[HSE06+D3(BJ)] dangling bond on twofold Hf-coordinated O with H added near the interface between amorphous HfO₂ and a MoS₂ monolayer, 1.2 Å into the amorphous HfO2 from interface 1 (remark: one site in one model; a lower structure may be missing; not checked against measurements): binding energy (positive if bound) relative to interstitial H 5.4 Å into the amorphous HfO2 (Fermi level at the VBM of monolayer MoS2) = -0.19 eV, binding energy (positive if bound) relative to interstitial H 5.4 Å into the amorphous HfO2 (Fermi level at mid-gap of monolayer MoS2) = 0.39 eV, binding energy (positive if bound) relative to interstitial H 5.4 Å into the amorphous HfO2 (Fermi level at the CBM of monolayer MoS2) = 0.39 eV